Simulation summary

## zinc-blende InP (F-43m), Ge on P's site, charge 0, spin 1/2, about C1 symmetry, nucleus: In with 3 P at 2.54 to 2.57 Å and 1 Ge at 2.70 Å, 2.7 Å from the atom with the most spin
DD-PBE0 on HSE06 geometries results
remark: sensitive to the k-mesh
net spin on the atom (in its Voronoi cell): 0.092 electrons

## non-crystalline In–Ga–Zn oxide with [In]:[Ga]:[Zn] = 2:3:1, O atom (bonded to 2 Ga and 1 Zn; 3.69 Å from the defect) at an O vacancy (charge +2; the missing O was bonded to 2 Ga and 1 Zn; nearest metals Ga at 2.0 Å, Zn at 2.1 Å, Zn at 2.7 Å, Ga at 3.2 Å and Ga at 3.2 Å)
HSE06 on r2SCAN geometries results
remark: such values missed their lab check; a learned potential made the glass; includes a lasting rearrangement of the glass
quadrupole coupling C_Q of ¹⁷O: 3.92 MHz

## pre-reaction complex of the gas-phase protolysis W(NH2)Cl4 + NH3 → W(NH2)2Cl3 + HCl, calculated as a doublet
ωB97X-D3(BJ) results
H-Cl distance (bond that the reaction forms): 2.66 Å
H-Cl Mayer bond order (bond that the reaction forms): 0.00

## Si(110) surface with all other sites capped by H, band of the Si-H stretch of SiH bonded to Ge and two Si (one mode per cell) beside the reacting site before the step SiH2Cl2(g) → SiHCl2* + H* (at two bonded surface atoms (bare Ge and bare Ge)), in-plane cell area of 1.3 nm²
r2SCAN+rVV10 results
mean length of the stretching bonds: 1.497 Å
Cartesian force constant between the bond's two atoms (along the bond): 15.6 eV/Å²

## Ca-Nb co-doped h-BN-like GaN (33.3% Ca, 16.7% Nb of cation sites), constrained to be planar, zero external stress, random alloy modelled by one Ga24Ca16Nb8N48 SQS
r2SCAN+rVV10 results
volume per cation site: 26.40 Å³
c/a ratio: 1.232

## P42/nmc tetragonal HfO2, Be on 3.12% of cation sites, compensating O vacancies on 1.56% of O sites, epitaxially strained to the (111) plane of the polar phase at 0% biaxial strain, in its own lowest-energy orientation, single Hf31BeO63 SQS
r2SCAN+rVV10 results
remark: the tetragonal cell is distorted, and is tetragonal only on average
mean Bader charge of Be: 1.76 e

## wurtzite GaN, (Be(i)–Zn(Ga)) defect complex, charge +1, Cs symmetry, local vibrational mode: the highest of 7
RPBE at r2SCAN's lattice results
harmonic wavenumber: 893 cm-1

## clean AlN(10-10), neutral Sb atom on N's site, 1.23 nm² cell
rev-vdW-DF2//r2SCAN+rVV10 results
remark: r2SCAN+rVV10 missed its lab check; includes a rearrangement of the surface
segregation energy from the sixth atomic layer to the top atomic layer (negative if favourable): -6.70 eV
segregation energy from the sixth atomic layer to the second atomic layer (negative if favourable): -4.94 eV
segregation energy from the sixth atomic layer to the third atomic layer (negative if favourable): -0.89 eV
segregation energy from the sixth atomic layer to the fourth atomic layer (negative if favourable): -0.29 eV

## Ga1 In1 O4 Zn1 (#160), point defect Pt(Ga), ordered structure, neutral charge state with 1 unpaired electron
PBEsol (partly with r2SCAN force constants) + T-matrix results
remark: not checked against measurements; leaves out scattering by the defect's spin or reorientation; the real, disordered material conducts heat much less well
lowest resonant phonon-scattering frequency (sharp or broad, from the scattering phase shifts): 1.6 THz

## (110)-oriented α-PdCl2, reaction Pd(NMe2)* + Cl* → Pd vacancy + PdCl(NMe2)(g) at a top Pd atom (originally bonded to 4 Cl), surface area of 1.55 nm² per cell
HSE06-D3(BJ)//r2SCAN+rVV10 results
remark: not checked against measurements; another spin state is close in energy
desorption energy of the etch product: 5.59 eV

## a bilayer of α-In2Se3-type Al2Te3 (fourfold side down) sliding from AbBcA BcCaB to AbBcA CaAbC stacking, sites lettered from the bottom, anions in capitals
r2SCAN+rVV10 results
remark: not checked against measurements; rough, as the gap is nearly or fully closed; a change to the β form may be easier than sliding
sliding barrier (out of AbBcA BcCaB stacking): 20.07 meV per unit cell
sliding barrier per area (out of AbBcA BcCaB stacking): 1.389 meV/Å²
sliding barrier (out of AbBcA CaAbC stacking): 15.63 meV per unit cell

## zincblende GaAs, point defect Ti(i), charge +2, spin 1, about C3v symmetry, nucleus: Ga with 4 As at 2.36 to 2.53 Å and 1 Ti at 2.71 Å, 2.71 Å from the atom with the most spin
DD-PBE0 on HSE06 geometries results
net spin on the atom (in its Voronoi cell): 0.024 electrons

## a-InZnO (In:Zn = 5:1), In atom (bonded to 5 O and 1 H; to 5 O without the defect; 2.27 Å from the defect) at interstitial H (charge -1; as H on metal; nearest metals In at 1.8 Å, In at 2.3 Å, In at 2.5 Å, In at 3.1 Å and In at 3.1 Å)
HSE06 on r2SCAN geometries results
remark: such values missed their lab check, which had only other elements; a learned potential made the glass; usually not the lowest form at this charge; includes a lasting rearrangement of the glass; the sign means little, as η is near 1
quadrupole coupling C_Q of ¹¹⁵In: 300 MHz

## amorphous In-Zn oxide (In:Zn = 1:1), O atom (bonded to 3 In and 1 Zn; 3.84 Å from the defect) at interstitial H (charge +1; as a hydroxyl; nearest metals In at 2.4 Å, Zn at 2.4 Å, In at 2.7 Å, Zn at 2.7 Å and In at 2.7 Å)
LAK on r2SCAN geometries results
remark: such values missed their lab check; a learned potential made the glass
quadrupole coupling C_Q of ¹⁷O: 2.38 MHz

## vacancy-compensated Ca-doped Pca2₁ ZrO2, Ca on 6.25% of cation sites and vacancies on 3.12% of O sites, (001) film, +2% epitaxial strain, one Zr30Ca2O62 SQS supercell
r2SCAN+rVV10 results
remark: the polar phase is strongly distorted
effective coordination number of Ca: 6.7
mean bond length of Ca: 2.385 Å
effective coordination number of Zr: 6.4
mean bond length of Zr: 2.153 Å
effective coordination number of O: 3.3
mean bond length of O: 2.160 Å

## non-crystalline In–Ga–Zn oxide with [In]:[Ga]:[Zn] = 2:1:2, Zn atom (bonded to 4 O; 2.44 Å from the defect) at interstitial H (charge +1; as a hydroxyl; nearest metals Ga at 2.4 Å, Zn at 2.4 Å, Ga at 2.9 Å, Zn at 3.0 Å and In at 3.3 Å)
HSE06 on r2SCAN geometries results
remark: such values missed their lab check; a learned potential made the glass
quadrupole coupling C_Q of ⁶⁷Zn: -18.8 MHz

## non-crystalline In–Ga–Zn oxide with [In]:[Ga]:[Zn] = 3:2:1, Ga atom (neighbours O at 1.84, 1.86, 1.93, 2.08 and 2.09 Å; nearest metal Ga at 2.99 Å), non-defective cell, melt-quench realization 8
LAK ΔSCF on r2SCAN geometries results
remark: not checked against measurements; a learned potential made the glass
core-level Ga 2p binding-energy shift (relative to its element's mean in the defect-free film): -0.12 eV

## TiF3(ads) on the mixed Si–Ti termination of C54-TiSi2(131) (unit cell edges a < b < c)
rev-vdW-DF2 results
remark: this method missed its lab check
adsorption energy (negative if bound): -3.93 eV
formation energy (against Ti(s), HF(g) and H2(g)): -7.13 eV

## dissociation of adsorbed AlBr2 into adsorbed AlBr and Br on Mo(110)
optB88-vdW//rev-vdW-DF2 results
remark: this method puts whole depositions too far uphill
reaction energy (each species adsorbed separately): -0.77 eV

## amorphous In-Ga-Zn oxide (In:Ga:Zn = 3:1:2), Zn atom (neighbours O at 2.00, 2.06, 2.08, 2.15 and 2.15 Å; nearest metal Zn at 3.04 Å; 2.56 Å from the defect) at interstitial H (charge +1; as a hydroxyl; nearest metals In at 2.4 Å, In at 2.4 Å, Ga at 2.4 Å, Zn at 2.6 Å and Zn at 3.2 Å)
HSE06 on r2SCAN geometries results
remark: such values missed their lab check; a learned potential made the glass
quadrupole coupling C_Q of ⁶⁷Zn: -8.0 MHz
field-gradient asymmetry η: 0.70

## As substituting for Si at the metastable form of the coincidence interface of Si-terminated NiSi2(111) with O-terminated α-quartz SiO2(0001), substituting on the most open Si site, one solute atom per 0.88 nm², matched at 7:4 surface cells, rotated by 19.1°, SiO2 strained by 2.4% and 2.4%
DFT (r2SCAN) results
remark: not checked against measurements; an idealized interface, with no sites tried inside the SiO2; the partner has distorted; the clean interface may be only metastable
segregation energy from a substitutional site in bulk NiSi2 (negative if bound): -1.33 eV

## a single Co adatom on Al(111) with Zn in a quarter of its top layer
transition-state theory on PBEsol with r2SCAN+rVV10's prefactor results
remark: not checked against measurements; a lower site may have been missed; the adatom is metastable, as it's lower once it enters or rearranges the surface; functionals disagree on its spin; the added element's arrangement is assumed; the prefactor is assumed, and may be tenfold off
rate per path of exchange with a surface atom (25 °C): 4.1e+07 s⁻¹
rate per path of exchange with a surface atom (100 °C): 4.2e+08 s⁻¹
rate per path of exchange with a surface atom (250 °C): 6e+09 s⁻¹
rate per path of exchange with a surface atom (400 °C): 2.6e+10 s⁻¹

## amorphous Ga-Zn oxide (Ga:Zn = 5:1), Zn atom (bonded to 5 O at 2.01 to 2.13 Å), defect-free, quenched sample 4
DFT (r2SCAN) results
remark: such values missed their lab check; a learned potential made the glass; the sign means little, as η is near 1
quadrupole coupling C_Q of ⁶⁷Zn: -8.9 MHz
field-gradient asymmetry η: 0.93

## α-cristobalite SiO2(101) with 4.9 single silanols per nm², Ga atom (in a molecule with no bond to the surface; bonded to C) of intact adsorbed GaMe, coverage 0.61 per nm²
PBEsol ΔSCF on r2SCAN+rVV10 geometries results
remark: its lab check passed, but had no case like this; its calibration, in a metal, may not carry over; at best metastable, as a reacted form is lower
core-level Ga 2p3/2 binding energy (from the vacuum level of the adsorbate-free surface, calibrated to one measured line): 1122.63 eV